GdNi4In in F-43m, no. 216, using the UNi4In cell parameters
functional: MGGAC
calculated Eg: 0.0 eV

Zr2Mn6B in Fm-3m, no. 225, 120° magnetically ordered state
functional: DFT-PBEsol
calculated Eg: 0.0 eV

C30H36Br2N2S4 in P-1, no. 2
functional: LAK
calculated Eg: 0.6 eV

Nb4CrMoB4 in P4/m
functional: DFT-HSE06
calculated Eg: 0.0 eV

Mg2Cd4Se2S3Te in Cm, no. 8, +3.6% [100]/[010] shear strain
functional: DFT-HSE06
calculated Eg: 1.8 eV

C6H9TlF3NO in P21/c
functional: r2SCAN+D3(BJ)
calculated Eg: 3.9 eV

GaAlB6N8 in Pmm2, no. 25, at 1 gigapascals
functional: r2SCAN+rVV10
calculated Eg: 2.6 eV

Ca6As3P in Cm
functional: DFT-HSE06
calculated Eg: 1.5 eV

Ba2Ag4CuGe3 in P-4m2, no. 115, +1.5% equibiaxial strain in (001)
functional: optB86b-vdW
calculated Eg: 0.0 eV

ThBi in R-3m, no. 166
functional: DFT-PBEsol
calculated Eg: 0.0 eV

WRuNiSi3 in R3m
functional: DFT-HSE06
calculated Eg: 0.4 eV

C3H6N6O5 in P21/c, no. 14, at 6 gigapascals
functional: DD-r2SCANH
calculated Eg: 4.2 eV